DFT results

r²SCAN run on NiV2O6 (space group C2/m) (remark: the magnetic order is undecided) finished: site magnetic moment (max.) = 1.62 μB, spontaneous magnetization = 0.21 T, energy of the lowest non-ferromagnetic order relative to the ferromagnetic state = 0.0 meV per magnetic atom
r2SCAN+U run on NiS2O7 (space group P21) finished: site magnetic moment (max.) = 1.75 μB, spontaneous magnetization = 0.00 T, energy of the lowest non-ferromagnetic order relative to the ferromagnetic state = -4 meV per magnetic atom
r2SCAN+U run on VBaO3 (space group P1) finished: site magnetic moment (max.) = 1.40 μB, spontaneous magnetization = 0.00 T, energy of the lowest non-ferromagnetic order relative to the ferromagnetic state = -5 meV per magnetic atom
r²SCAN run on Mn2InN (space group R-3m) finished: site magnetic moment (max.) = 3.45 μB, spontaneous magnetization = 0.00 T, unsigned degree of spin polarisation at EF = 0.00 %, energy of the lowest non-ferromagnetic order relative to the ferromagnetic state = -292 meV per magnetic atom